Computed values

1. gaseous ZrCl2(OH), name: dichloro(hydroxo)zirconium: ωB97M-V//ωB97X-D3(BJ) energy of the optimised cation relative to the vertically ionised molecule -0.23 eV, energy of the optimised anion relative to the vertically formed anion -0.10 eV
2. gaseous MoCl(CO)5, name: pentacarbonylchloromolybdenum: ωB97M-V//ωB97X-D3(BJ) energy of the optimised cation relative to the vertically ionised molecule -0.43 eV, energy of the optimised anion relative to the vertically formed anion -0.29 eV
3. gaseous NiH2, name: nickel dihydride: ωB97M-V//ωB97X-D3(BJ) (remark: a ground state's spin is unsure; spin-contaminated) change in cation energy upon geometry optimization from the neutral structure (cation rearranges) -2.81 eV
4. gaseous PI, name: phosphorus monoiodide: ωB97M-V//ωB97X-D3(BJ) energy of the optimised cation relative to the vertically ionised molecule -0.11 eV, energy of the optimised anion relative to the vertically formed anion -0.12 eV
5. gaseous Co(OMe), name: methoxocobalt: ωB97M-V//ωB97X-D3(BJ) (remark: a ground state's spin is unsure; spin-contaminated; not a one-electron transition, so may not be a spectrum's first strong band) energy of the optimised cation relative to the vertically ionised molecule -0.12 eV
6. gaseous FeF2(CO)2, name: dicarbonyldifluoroiron: ωB97M-V//ωB97X-D3(BJ) (remark: a ground state's spin is unsure) energy of the optimised cation relative to the vertically ionised molecule -0.31 eV
7. gaseous ZrClI, name: chloroiodozirconium: ωB97M-V//ωB97X-D3(BJ) (remark: not a one-electron transition, so may not be a spectrum's first strong band) energy of the optimised cation relative to the vertically ionised molecule -0.24 eV
8. gaseous TeI3, name: tellurium triiodide: ωB97M-V//ωB97X-D3(BJ) energy of the optimised cation relative to the vertically ionised molecule -0.88 eV, energy of the optimised anion relative to the vertically formed anion -0.85 eV
9. gaseous In(allyl), name: (allyl)indium: ωB97M-V//ωB97X-D3(BJ) (remark: a structure keeps a stray imaginary mode) energy of the optimised cation relative to the vertically ionised molecule -0.56 eV, energy of the optimised anion relative to the vertically formed anion -0.04 eV
10. gaseous Te(NMe2)(OH), name: (dimethylamido)(hydroxo)tellurium: ωB97M-V//ωB97X-D3(BJ) energy of the optimised cation relative to the vertically ionised molecule -0.63 eV
11. gaseous HfEt(NMe2), name: (dimethylamido)(ethyl)hafnium: ωB97M-V//ωB97X-D3(BJ) (remark: the spin-orbit correction may lower a closed shell slightly too much) change in cation energy upon geometry optimization from the neutral structure (cation rearranges) -0.36 eV
12. gaseous PH2(SMe), name: (methanethiolato)phosphine: ωB97M-V//ωB97X-D3(BJ) energy of the optimised cation relative to the vertically ionised molecule -0.60 eV
13. gaseous CF3CH=CF2, name: 1,1,3,3,3-pentafluoropropene: ωB97M-V//ωB97X-D3(BJ) energy of the optimised cation relative to the vertically ionised molecule -0.52 eV
14. gaseous MnCpF, name: (cyclopentadienyl)fluoromanganese: ωB97M-V//ωB97X-D3(BJ) (remark: spin-contaminated) energy of the optimised cation relative to the vertically ionised molecule -0.23 eV
15. gaseous Cu(acac)(PF3), name: (acetylacetonato)(trifluorophosphine)copper: ωB97M-V//ωB97X-D3(BJ) energy of the optimised cation relative to the vertically ionised molecule -0.40 eV
16. gaseous GaMe2(StBu), name: (tert-butanethiolato)dimethylgallium: ωB97M-V//ωB97X-D3(BJ) energy of the optimised cation relative to the vertically ionised molecule -0.52 eV
17. gaseous In(allyl)3, name: tris(allyl)indium: ωB97M-V//ωB97X-D3(BJ) energy of the optimised cation relative to the vertically ionised molecule -0.86 eV, energy of the optimised anion relative to the vertically formed anion -0.82 eV
18. gaseous SiMe3(O2CH), name: (formato)trimethylsilane: ωB97M-V//ωB97X-D3(BJ) energy of the optimised cation relative to the vertically ionised molecule -1.23 eV
19. gaseous InFCl2, name: dichlorofluoroindium: ωB97M-V//ωB97X-D3(BJ) energy of the optimised cation relative to the vertically ionised molecule -0.84 eV, energy of the optimised anion relative to the vertically formed anion -1.27 eV
20. gaseous SiMe2(SiMe3), name: dimethyl(trimethylsilyl)silicon: ωB97M-V//ωB97X-D3(BJ) energy of the optimised cation relative to the vertically ionised molecule -0.80 eV, energy of the optimised anion relative to the vertically formed anion -0.60 eV
21. gaseous Fe(C6H6), name: (benzene)iron: ωB97M-V//ωB97X-D3(BJ) (remark: spin-contaminated; a structure keeps a stray imaginary mode) energy of the optimised cation relative to the vertically ionised molecule -0.50 eV
22. gaseous AlMe2(SiMe3), name: dimethyl(trimethylsilyl)aluminium: ωB97M-V//ωB97X-D3(BJ) energy of the optimised cation relative to the vertically ionised molecule -0.78 eV
23. gaseous Ti(CF3)(OMe)3, name: trimethoxo(trifluoromethyl)titanium: ωB97M-V//ωB97X-D3(BJ) energy of the optimised cation relative to the vertically ionised molecule -1.24 eV, energy of the optimised anion relative to the vertically formed anion -1.05 eV
24. gaseous MnCl, name: manganese monochloride: ωB97M-V//ωB97X-D3(BJ) energy of the optimised cation relative to the vertically ionised molecule -0.15 eV, energy of the optimised anion relative to the vertically formed anion -0.06 eV